Compound	Space group	Case	Functional	Remark	Result
HfO2/SiO2/Si(001) stack with Al doping in the dielectric	-	O atom (bonded to 1 Al at 1.80 Å and 2 Hf at 2.10 to 2.13 Å; 2.5 Å into the amorphous HfO2 from the SiO2/HfO2 interface nearest the channel's lower face) in a stack	r²SCAN ΔSCF on HSE06 geometries	atoms' shifts narrowly missed their lab check; one small model of the interface; a final state kept from drawing electrons into an empty level; includes this model's interface dipole	O 1s CLS (ref. mean BE inside a-SiO2 on the upper channel surface) -0.19 eV
gaseous CuCl(NH3)	-	name: amminechlorocopper	r²SCAN-D4//ωB97X-D3(BJ)	not checked against measurements; the double hybrid and the other functionals disagree	vertical ionization energy 8.66 eV; adiabatic ionisation potential (AIP) 8.63 eV
initially bare Si0.5Ge0.5(100), with buckled dimers (p(2×2)), after adsorbing 4.9 F per nm²	-	removal of one surface atom as SiF4(g), 1.23 nm² cell	r²SCAN+rVV10	not checked against measurements; a rebuilt layer, which a real surface needn't reach; an upper bound; one random arrangement of the alloy	lowest removal energy found among the sites, with any ligands supplied by the surface 1.93 eV
O interstitial in amorphous In-Zn-O (In:Zn = 1:3)	-	at a site where it rests at charge 0 as a peroxide ion, with O bonded to Zn at 2.08 Å, In at 2.27 Å, and O bonded to Zn at 2.02 Å, Zn at 2.02 Å, Zn at 2.05 Å, Fermi level at the conduction band minimum, against ½O2	DD-PBE0	a learned potential made the glass; not checked against measurements, and a related check on crystals missed; a single hole may be bound too weakly; one site in one model; includes a lasting rearrangement of the glass	energy of formation for charge state -1 0.61 eV
AlRu	#221	randomly placed interstitial H atoms, 2.8 per 100 lattice sites	DFT (PBEsol)	-	N(EF) 0.75 states/(eV atom)
bare Cu(110)	-	reaction SiMe3(NMe2) → SiMe3* + NMe2* (dissociative adsorption), 1.08 nm² cell	r²SCAN+rVV10	-	ΔE_ZPE of the intrinsic activation barrier (adsorbed state → TS) -0.06 eV; zero-point correction to ETS, with the separated reactants as the zero of energy -0.07 eV; zero-point energy correction to the adsorption energy before reaction -0.01 eV; zero-point correction to ΔE_rxn, from the separated reactants to the product -0.04 eV
reaction [Cu(H2O)6]²⁺ + H2P2O7²⁻ ⇌ [Cu(H2P2O7)(H2O)5] + H2O in aqueous solution	-	ligand, in any protonation state: pyrophosphate	LC-ωPBE-D3(BJ)/SMD//B3LYP-D4 with no outer waters	the same calculation in ωB97M-V/SMD missed its lab check; the method's mean absolute error on like measurements is 8.8 log units	lg K for complex formation at 25 °C 12.9
(11-20)-plane 180° domain wall of wz-Al0.250Ga0.750N	-	the armchair inversion boundary, one random arrangement of 240 sites	r²SCAN+rVV10	-	single-domain lattice constant a 3.157 Å; unit-cell parameter c in the single-domain state 5.130 Å
cleavage of the Si–Si bond in the Si cluster model SiH(SiH3)(OH)-SiH3 by aqueous F⁻	-	3 further explicit waters, etchant at 1 mol/L, associative path	r²SCAN-D4/SMD//B3LYP-D4	this method missed its lab check; no saddle was found, so a constrained structure stands in for it	free energy of the second transition state (Si–Si bond breaking) with respect to the isolated reactants at 25 °C 56.3 kJ mol⁻¹
sapphire (Al2O3)	-	Hf at the Al position, charge 0, spin 1/2, about C3 symmetry, nucleus: Al with 6 O at 1.82 to 1.99 Å, 2.91 Å from the atom with the most spin, mean of 3 alike	PBEsol on HSE06 geometries	the isotropic part lacks core polarization	²⁷Al Fermi contact coupling A_iso 27.0 MHz; ²⁷Al dipolar hyperfine coupling b (A∥ = a_iso + 2b) 0.40 MHz
surface-bound SiCl3CH3 on silicon-terminated tetragonal MoSi2(112)	-	-	r²SCAN+rVV10//rev-vdW-DF2	the same calculation in rev-vdW-DF2 missed its lab check	surface binding energy of the adsorbate, Eb (negative if bound) -0.46 eV; ΔEf [CH4(g)/SiH4(g)/HCl(g)/H2(g) reference] -2.95 eV
dissociation of GaCl2I into GaCl2 and I in the gas phase	-	-	PBE0-D3(BJ)//ωB97X-D3(BJ)	not checked against measurements	bond dissociation energy (BDE) at 0 K 2.90 eV
amorphous HfO2 surface with an OH density of 6.7 nm⁻²	-	reaction [C2H5O]* + HfCl4 → Cl* + [C2H5O]HfCl3 at a full inhibitor layer of ethanol (bound by EtOH + OH* → C2H5O* + H2O; 5.9 per nm²), 1.19 nm² cell, gas at 10 Pa	transition-state theory on HSE06-D3(BJ)//r²SCAN+rVV10	not checked against measurements; from a constrained structure, not a true saddle; in the adsorbed product the ligand only bridges to the surface; one patch of a glass that a learned potential made; the top may be a constrained point on the way into the layer; with estimated vibrations	log10 of the net rate per site in s⁻¹ at 150 °C, for this reaction in the absence of competing ones 1.3; log10 of the net rate per site in s⁻¹ at 250 °C, for this reaction in the absence of competing ones 0.9; log10 of the net rate per site in s⁻¹ at 350 °C, for this reaction in the absence of competing ones 0.7
InGaZnO4 in the amorphous phase	-	In atom (bonded to 6 O; 3.71 Å from the defect) at interstitial H (charge +1; as a hydroxyl; nearest metals Ga at 2.6 Å, In at 2.6 Å, Zn at 2.6 Å, Zn at 2.9 Å and Ga at 3.2 Å)	r2SCAN meta-GGA	such values missed their lab check, which had only other elements; a learned potential made the glass; includes a lasting rearrangement of the glass	¹¹⁵In quadrupolar coupling constant C_Q 221 MHz; asymmetry parameter η of the electric field gradient tensor 0.68
amorphous oxide with a metal composition of In:Ga:Zn = 10:1:1	-	In atom (bonded to 5 O; 3.95 Å from the defect) at an O vacancy holding one H (charge +1; as H on metal; the missing O was bonded to 2 In, 1 Ga and 1 Zn; nearest metals In at 2.1 Å, Zn at 2.2 Å, In at 2.2 Å, Ga at 2.4 Å and In at 3.6 Å)	HSE06 on r²SCAN geometries	such values missed their lab check, which had only other elements; a learned potential made the glass	¹¹⁵In quadrupolar coupling constant C_Q 206 MHz
methylated amorphous SiO2 with 2.8 Si-CH3/nm² and 1.4 OH/nm² (model of SiOCH)	-	reaction O-H* + HfCp(NMe2)3 → O-Hf(C5H5)(NMe2)2* + HNMe2 (HfCp(NMe2)3 = (cyclopentadienyl)tris(dimethylamido)hafnium), 1.45 nm² cell, gas at 10 Pa	transition-state theory on optB88-vdW//r²SCAN+rVV10	r2SCAN+rVV10 missed its lab check on sticking probabilities; one patch of a glass that a learned potential made; the slab may have a lower form	Arrhenius activation energy Ea with the adsorbed state as initial state, T = 250 °C 0.07 eV; log10 of the forward rate constant from the adsorbed state (s⁻¹) at 250 °C 11.8; log10(k_rev/s⁻¹) at 250 °C 3.7; log10 of the reactive sticking coefficient at 250 °C 0.0
pseudomorphic Pd film on Mg(0001)	-	3 monolayers	r²SCAN+rVV10	-	work function (WF) 4.91 eV; minimum interatomic distance between the first monolayer and substrate Mg 2.62 Å; absolute Hirshfeld spin moment per atom of the top layer 0.40 μB; first moment of the top layer's d-projected DOS relative to EF -1.56 eV
H interstitial in amorphous In-Zn-O (In:Zn = 1:1)	-	-	HISS	a learned potential made the glass; not checked against measurements	inter-site standard deviation of the lowest single-step proton migration barrier between O atoms, charge +1 0.31 eV
alpha-Ga2O3	-	Ti at an interstitial site	r²SCAN with HSE06 band edges	a lower state may be missing; the guest may have taken a host atom's site; less sure for a partly filled d or f shell; an unsure finite-size correction; a charge may not be stable; the host's gap may be too narrow	(3+/4+) CTL above the VBM 3.56 eV; (3+/4+) CTL below the CBM 1.08 eV
pristine rutile SnO2(110)	-	etch step Cl2(g) → Cl (on 1 O) + Cl (on 1 Sn) (Cl2 breaking its Cl-Cl bond), 1.29 nm² cell	HSE06-D3(BJ)//r²SCAN+rVV10	not checked against measurements; sensitive to the slab's thickness	adsorption energy of the pre-reaction complex (negative if exothermic) -0.71 eV; reaction energy from separated reactants to product -1.44 eV
the gas-phase dissociation CaF → Ca + F	-	-	ωB97M-V//ωB97X-D3(BJ)	not checked against measurements	bond dissociation energy (BDE) at 0 K 5.35 eV
H interstitial close to the Si(111)/SiO2 interface	-	5.3 Å into the amorphous SiO2 from interface 2, bonded to 1 O at charge +1, bonded to 1 Si at charge -1	HSE06 hybrid DFT	one site in one model	net spin magnetic moment in charge state +1 0.00 μB; shortest bond distance from the H atom, to a neighbouring O, charge state +1 0.977 Å; Q(H) from IAO analysis, charge state +1 0.46 e
Sn substituting for Al at the Σ5 (310)[001] symmetric tilt grain boundary in NiAl with the CsCl structure	-	one solute atom per 0.78 nm²	RPBE	not checked against measurements	segregation energy at the most stable site, relative to a substitutional site in bulk NiAl (negative = favorable segregation) -0.80 eV
the gas-phase dissociative ionization e⁻ + BH2Me → BHMe + H⁺ + 2 e⁻	-	-	PBE0-D3(BJ)//ωB97X-D3(BJ)	not checked against measurements	thermodynamic energy threshold E_thr at 0 K 17.89 eV